Calculated properties

Compound, Space group, System, Functional, Remark, Energy of substitution [eV]
LuBi2O4Cl, P4/mmm, "Se substituting for Cl, 1 in 4", SevenNet-0 (machine-learned potential), -, 2.01
In2AlGaP2As2, "Fmm2, No. 42", "iron atom occupying an aluminum lattice site, 1 in every 4 substituted", r²SCAN+rVV10, doubtful: it includes the strain energy of another functional's geometry, 1.97
AlBN2, "Pmc21, No. 26", "silicon atom occupying a boron lattice site, 1 in every 16 substituted", PBEsol, -, 1.55
SbNiO3, R3, "N substituting for O (site 2 of 2), 1 in 24", PBE, -, 3.24
MoNiSi, "F-43m, No. 216", "iron atom occupying a nickel lattice site, 1 in every 8 substituted", PBE, -, -0.98
GaAl3As4, "P1, No. 1", "silicon atom occupying a gallium lattice site, 1 in every 4 substituted", PBE+D3, doubtful: it includes the strain energy of another functional's geometry, 1.48
Li2Si2O5, P2, "B substituting for Si, 1 in 8", PBE, -, 3.64
InGa2AlO6, "R3, No. 146", "lead atom occupying an indium lattice site, 1 in every 4 substituted", PBE, -, 2.56
InGa3Al2N6, "Pm, No. 6", "lead atom occupying an aluminum lattice site (site 2 of 2), 1 in every 4 substituted", LAK, doubtful: it includes the strain energy of another functional's geometry, 6.31
Pt3PdSi4, "Pm, No. 6", "aluminum atom occupying a silicon lattice site (site 3 of 4), 1 in every 16 substituted", r2SCAN, doubtful: it includes the strain energy of another functional's geometry, -1.05
Ti3C2Si, P63/mmc, "As substituting for Si, 1 in 8", r2SCAN, -, -0.36
In4PAs2Sb, "R3m, No. 160", "silicon atom occupying an antimony lattice site, 1 in every 4 substituted", MACE-MPA-0 (machine-learned potential), -, 0.65
luzonite-type InGa3As4, -, "tin atom occupying a gallium lattice site, 1 in every 12 substituted", PBEsol, doubtful, 1.09
Sr3CrN3, "P63/m, No. 176", "nickel atom occupying a chromium lattice site, 1 in every 4 substituted", PW91, doubtful: it includes the strain energy of another functional's geometry, 2.57
MgHfP2, "R-3m, No. 166", "selenium atom occupying a phosphorus lattice site, 1 in every 14 substituted", PET-OMAD-S (machine-learned potential), -, -0.86
SnGeSiN4, Pm, "In substituting for Sn (site 1 of 2), 1 in 4", PBEsol, -, 1.51
CdZrN2, "R-3m, No. 166", "oxygen atom occupying a nitrogen lattice site, 1 in every 14 substituted", LDA, doubtful: it includes the strain energy of another functional's geometry, -1.98
Ta3Nb2, C2/m, "Mo substituting for Ta (site 2 of 2), 1 in 15", LDA, -, -0.27
Ca2SiCO6, "R32, No. 155", "magnesium atom occupying a calcium lattice site, 1 in every 8 substituted", r2SCAN, -, 1.40
MnFe6Co, "P4/mmm, No. 123", "palladium atom occupying a cobalt lattice site, 1 in every 4 substituted", PET-OMat-S (machine-learned potential), -, 0.51
In2Ga2AlSb5, C2, "Cd substituting for Ga (site 2 of 2), 1 in 6", r2SCAN, -, 0.55
Al2GaN3, "P3m1, No. 156", "cadmium atom occupying an aluminum lattice site (site 1 of 4), 1 in every 16 substituted", r2SCAN, -, 6.17
Heusler TiRu2Al, "Fm-3m, No. 225", "cadmium atom occupying an aluminum lattice site, 1 in every 8 substituted", PET-OMat-S (machine-learned potential), -, 3.03
CdZnO2, P3m1, "P substituting for O (next to 4 Zn), 1 in 16", PBEsol, -, 4.13
WMoO6, "P4/nmm, No. 129", "fluorine atom occupying an oxygen lattice site (next to 1 W), 1 in every 24 substituted", optB88-vdW, doubtful: it includes the strain energy of another functional's geometry, -1.41
LiSbTe2, "P-421m, No. 113", "bromine atom occupying a tellurium lattice site, 1 in every 16 substituted", SCAN, doubtful: it includes the strain energy of another functional's geometry, -0.91
Sr2TiNbO6, "P4/mmm, No. 123", "hafnium atom occupying a titanium lattice site, 1 in every 4 substituted", r2SCAN, doubtful: the cell's symmetry or starting geometry may have kept it from a lower structure, -0.38
Mo2S3Te, "P3m1, No. 156", "rhenium atom occupying a molybdenum lattice site (next to 6 S), 1 in every 8 substituted", PW91, doubtful: it includes the strain energy of another functional's geometry, 1.82
Hf3TiN4, "P-1, No. 2", "zirconium atom occupying a hafnium lattice site (site 2 of 2), +1.5% equibiaxial strain in (010) ∥ cubic {110}, replacing 1 in every 12", MACE-MPA-0 (machine-learned potential), -, 0.18
In2Al2N3P, "Cm, No. 8", "oxygen atom occupying a nitrogen lattice site (next to 2 Al), 1 in every 12 substituted", PBEsol, -, -2.06
SnGeSe4, "P-3m1, No. 164", "gallium atom occupying a tin lattice site, 1 in every 4 substituted", MACE-MPA-0 (machine-learned potential), doubtful: it includes the strain energy of another functional's geometry, 0.29
HfZr2GeO8, Pm, "Sc substituting for Zr (site 1 of 2), 1 in 4", PBEsol, -, 2.69